DFT results

RPBE gives tetragonal ThIr$_2$Si$_2$ [P4/nmm] (remark: −1.83 eV on another face) an E$_{ad}$ of O using RPBE of -1.155 eV.

RPBE predicts that hexagonal MnCuGa(10$\bar{1}$2) [P6$_3$/mmc] has an E$_{ad}$ of O using RPBE of -0.005 eV.

RPBE gives tetragonal HfTaRe(001) [P4/nmm] (slab: large) an E$_{ad}$ of O using RPBE of -2.271 eV.

RPBE predicts that trigonal Fe$_2$Co$_3$Ge(10$\bar{1}$4) [P$\bar{3}$m1] has an E$_{ad}$ of O using RPBE of -0.40 eV, an E$_{ad}$ of C using RPBE of 1.45 eV and a DFT-RPBE ΔΔE_ads(C − O) of 1.85 eV.

RPBE gives tetragonal LiCuGa$_2$Te$_4$(100) [I$\bar{4}$] an E$_{ad}$ of O using RPBE of 1.28 eV, an adsorption energy of CO calculated with the RPBE functional of -0.46 eV and a RPBE adsorption energy of O relative to that of CO of 1.74 eV.

RPBE gives the (010) surface of TlPb3Se4 [Cmmm] (remark: relaxed again to a volume 9% larger than its try's) an E$_{ad}$ of O using RPBE of 1.77 eV.

RPBE gives the (111) surface of La2SnAs [Cmcm] an E$_{ad}$ of O using RPBE of -1.41 eV.

RPBE gives the (101) surface of Th2S3 [Pnma] an E$_{ad}$ of O using RPBE of -2.828 eV.